Calculated properties

Within ωB97M-V//ωB97X-D3(BJ), the gas-phase dissociation SiF2Br2⁻ → SiFBr2 + F⁻ (remark: not checked against measurements) is found to have a 0 K dissociation energy of 4.18 eV.

A surface Ni atom (bonded to 4 Si, and to Cl of the adsorbate; 0.1 Å above the adsorbate-free surface's top heavy atom) beside reacted PCl3 (split into Cl2P (on Ni and Si) and Cl (on Si)) on bare NiSi (010) substrate (Pnma axes, b < a, c) (coverage 0.89 per nm²) was studied in PBEsol ΔSCF on r²SCAN+rVV10 geometries (remark: its lab check passed, but had no case like this; the thin slab distorts; the surface is metastable, as it has a lower form; other products may be lower), where its nickel 2p3/2 core-electron binding energy shift (ΔCEBE) from the same level in the substrate equals -0.86 eV.

A Si_i center in β-SiC (3C polytype, charge +1, spin 1/2, about Cs symmetry, nucleus: Si with 3 C at 1.77 to 1.98 Å and 4 Si at 2.14 to 2.39 Å, part of the defect, 2.14 Å from the atom with the most spin) was studied in HSE06 (remark: this charge is never the stable one; the state is in doubt; the isotropic part lacks core polarization), where its ²⁹Si a_iso equals -23.1 MHz and its axial spin-dipolar term b of the ²⁹Si A-tensor (A∥ = a_iso + 2b) equals -3.78 MHz.

Within DD-PBE0 on r²SCAN+rVV10 geometries, perovskite SrTiO3 ((111) film at -1% biaxial strain, space group C2/c) (remark: not checked against measurements; its symmetry isn't settled) is found to have a theoretical E_gap of 3.38 eV.

Within rev-vdW-DF2, the reaction Ru(EtCp)* + H* → Ru* + EtCpH* on Ru(0001) (EtCpH: 1-ethylcyclopentadiene) (remark: the saddle has no imaginary mode on a rigid slab; the saddle is only one stage's, and another may be higher; DFT didn't follow the whole path) is found to have a Ru-C bond length in the transition state (breaking bond) of 2.13 Å, a C-H bond length in the transition state (forming bond) of 1.12 Å, a q_Bader(ads) at the TS of -0.45 e and a ZPE correction to the forward barrier of -0.04 eV.

Within r²SCAN+rVV10, the reaction [C2H3O2]* + Mo(cht)(CO)3 → [C2H3O2]Mo(cht)(CO)2* + CO (Mo(cht)(CO)3 = tricarbonyl(cycloheptatriene)molybdenum) at a full inhibitor layer of acetic acid (bound by AcOH → C2H3O2* + ½ H2; 7.4 per nm²) on clean (110) facet of W (1.48 nm² cell) (remark: an unconfirmed saddle) is found to have a reacting Mo-O distance at the transition state of 2.41 Å and a reacting Mo-C distance at the transition state of 2.72 Å.

the homogeneous gas reaction in which MoOF4 and SiH2Cl2 swap ligands to yield MoH(O)F3 and SiHCl2F was studied in r²SCAN-D4//ωB97X-D3(BJ) (remark: not checked against measurements), where its activation enthalpy at 298 K relative to the separated reactants on the singlet surface equals 69.2 kJ mol⁻¹.

Mo(OH)Cl4 adsorbed on Si-terminated hexagonal MoSi2(10-11) was studied in RPBE//rev-vdW-DF2 (remark: the same calculation in rev-vdW-DF2 missed its lab check; the surface itself rearranges), where its E_f (vs. Mo(s), HCl(g), H2O(g), H2(g)) equals -1.94 eV.